Zr₈N₅ [P4̄m2] | DFT (r2SCAN) | length of lattice vector a 4.565 Å | c lattice constant 9.343 Å
AuIn₂Sb₂ [P1̄] | DFT (PBEsol) | length of lattice vector a 6.498 Å | b-axis length 6.522 Å | c lattice constant 6.556 Å
Cr₂CN [P3̄m1] | DFT (PBE) | length of lattice vector a 3.337 Å | c lattice constant 8.084 Å | ρ_calc 5.539 g cm⁻³ | average distance from each atom to its closest neighbor 1.928 Å | shortest interatomic distance 1.927 Å
Si₂GeN₄ [P2₁/m], S atom occupying a N lattice site (S_N) (site 4 of 4), site fraction 1/16 | DFT (LDA) | length of lattice vector a 7.770 Å | b-axis length 2.946 Å | c lattice constant 7.840 Å | mean dopant–neighbour distance over the 3 closest atoms 2.316 Å | relative change in volume per atom 2.995 %